DFT results

AlTiZr2Hf2N6 (space group C2, monoclinic) by SevenNet-0 (machine-learned potential) → heat of formation -1.58 eV atom⁻¹
InRuZrMg(110) surface (space group P4mm, tetragonal), film 9.3 angstroms in thickness by PBEsol → mean density of states in a window of roughly ±0.2 eV centred on EF 0.720 states/eV per atom
WSSe (space group P-3m1), neutral Cu interstitial, under +1.5% of biaxial strain in the (0001) plane (on the ordered crystal's own axes), 24-atom cell, from the pure elements by MACE-MPA-0 (machine-learned potential) (remark: doubtful: it includes the strain energy of another functional's geometry) → defect formation enthalpy ΔHf 1.26 eV
VTi2ZrC2N2 (space group P2/m, monoclinic) by PBE → heat of formation -1.18 eV atom⁻¹
CuScTe2 (space group P3m1, trigonal) by PBE → lattice parameter a 4.235 Å, c-axis lattice parameter 6.793 Å, ρ 5.723 g/cm³, average nearest-neighbor distance 2.670 Å, minimum interatomic distance 2.587 Å
Ga2AlTl3Se5Te (space group Cm, monoclinic) by revPBE+D3(BJ) → CBM effective mass 0.08 m_e
ordered Ta0.5Nb0.5C (space group P-6m2, hexagonal) by PBE → K0 308 GPa
ordered Ba0.5Sr0.5, thin (010)-oriented layer, thickness ≈ 13 Å, indexed as {110} in the underlying cubic cell, K substituted for the outermost Ba by PBE → calculated band-gap energy 0.00 eV
Sn4InAl3Sr4 (space group P3m1, trigonal) by PBEsol → mean density of states in a window of roughly ±0.4 eV centred on EF 0.215 states/eV per atom, energy of mixing ΔE_mix (reference states: SrInSn and SrAlSn, both in space group P63/mmc) 5.68 meV per atom
epsilon-titanium monoxide(10-10) surface, film 11.4 angstroms in thickness by LDA → surface energy σ 2.40 J/m^2
Si3Ge5 (space group P-43m), neutral Si-on-Ge antisite (next to 4 Ge), 32-atom cell by PBE → avg. 1NN radial relaxation around the defect (+ outward, − inward) -0.044 Å, largest displacement of a host atom 0.044 Å
CoNiSi4 (space group P4/mmm) by PBEsol → mean density of states in a window of roughly ±0.4 eV centred on EF 0.190 states/eV per atom
BN (space group P-6m2), sheet, 1 layer by HSE06@PBE → ionization energy 6.63 eV
Hg2Zn3S5 (space group R3m), (11-20) surface, 3.9 Å film by PBEsol → average nearest-neighbor distance 2.296 Å, slab thickness between the outermost nuclei 2.590 Å, minimum interatomic distance 2.236 Å
H-LaBO3 (space group P21/m), (010) surface, 10.3 Å film by LDA → electron affinity χ 3.04 eV
ordered Sn0.5Ge0.5S (space group Pmc21, orthorhombic) by rev-vdW-DF2 → lattice parameter a 3.842 Å, b-axis length 4.329 Å, c-axis lattice parameter 10.90 Å, ρ 4.682 g/cm³, average nearest-neighbor distance 2.499 Å, mean interlayer d-spacing 5.448 Å
Sn2TiS3Se3 (space group P3m1, trigonal), neutral missing selenium atom (site 3 of 3), 36 atoms per supercell, pure elements as reference by PBE+D3(BJ) → defect formation enthalpy ΔHf 1.31 eV
Sc3V3Tl2C2 (space group P-4m2) by PBE → heat of formation -0.30 eV atom⁻¹
wurtzite aluminum phosphide, neutral fluorine in an interstitial position, P-rich environment, 36 atoms per supercell by PBEsol → defect formation enthalpy ΔHf -2.06 eV
ordered In0.5Al0.5N(110) surface (space group I-42d, tetragonal), film 10.1 angstroms in thickness by PBE0@PBE → ionization energy 6.51 eV
2H ε-gallium selenide, 2D sheet, 1 ML by PBE0@PBE → electron affinity χ 3.12 eV [expt.: GaSe (phase not stated): electron affinity = 3.35 eV]
orthorhombic BaI2 (space group Pnma), (001) surface, 5.4 Å film by HSE06@PBE → electron affinity χ 2.18 eV
NiPtFeMn(110) surface (space group P4mm, tetragonal), film 11.4 angstroms in thickness by r2SCAN → vacuum work function 4.62 eV
Al2GaSb2As(100) surface (space group Imm2, orthorhombic), film 8.6 angstroms in thickness by PBE → electron affinity χ 4.01 eV